Computed values

BEEF-vdW predicts that TiTa2Mo6(11-20) (space group P-31m) (7.7 Å film) has a work function of 4.22 eV. r2SCAN gives a Ta-for-Zr substitution in Zr2IrNi3Si4 (space group P-4m2) (1 in 8) a density of states within about 0.4 eV of the Fermi level of 0.359 states/eV per atom. r2SCAN predicts that Ag2CuPS4 (space group I-4) has a formation energy of -0.31 eV/atom. HSE06 gives a Ge-for-In substitution in Pd3Cu3In2 (space group Pmmm) (1 in 8) a substitution energy of 0.55 eV. PBEsol predicts that Sc2V2O7(010) (space group C2/m) (13.3 Å film) has a surface energy of 1.31 J/m2. PET-OMat-S (machine-learned potential) predicts that LuWO4(010) (space group P2/c) (16.4 Å film) has a surface energy of 0.68 J/m2. HSE06 predicts that Mn2Fe3Pd(010) (space group C2/m) (7.0 Å film) has a density of states within about 0.2 eV of the Fermi level of 0.226 states/eV per atom, a spin polarisation near the Fermi level of -11.65 % and a largest spin moment on one atom of 4.131 μB. MACE-MPA-0 (machine-learned potential) predicts that HfMoN (space group P4/nmm) has an elastic constant C44 of 101.5 GPa, a Poisson's ratio (Hill average) of 0.312, a longitudinal speed of sound in a polycrystal of 6.253 km/s, a transverse speed of sound in a polycrystal of 3.271 km/s and an elastic Debye temperature of 460.7 K. PBEsol predicts that a thin (100)-oriented layer of Tl2HSBr (about 12 Å thick (on the ordered crystal's own axes), with In for the outermost Tl) has a theoretical smallest direct gap of 1.768 eV. r2SCAN gives Ir substituting for Zn in Cu2ZnGeTe4 (space group I-42m) (1 in 5) a lattice constant a of 6.022 Å, a lattice constant c of 11.96 Å, a mean distance from the doped site to its 4 nearest neighbours of 2.542 Å and a change in volume per atom of -0.469 %. HSEsol gives the (110) surface of BeCdSe2 (space group I-42d) (8.0 Å film) a theoretical smallest direct gap of 3.096 eV. r2SCAN gives Cs2OsCl5Br (space group I4mm) a lattice constant a of 7.380 Å and a lattice constant c of 10.34 Å. PET-OMat-S (machine-learned potential) predicts that Sc3RhNi2SiGe2 (space group Amm2) has a volume of 15.7 Å³/atom. PBEsol gives Cu substituting for Mg (10-fold site) in BaMg9Al3 (space group C2/m) (1 in 36) (remark: doubtful) a substitution energy of -0.12 eV. PBEsol predicts that a neutral Ag vacancy (next to 6 Ag and 6 Pd) in Pd7Ag5 (space group Pmm2) (36-atom cell, Pd-rich) has a formation energy of 1.23 eV. HSE06 predicts that Rb4KF5(100) (space group I4/mmm) (7.9 Å film) has a theoretical band gap of 6.08 eV.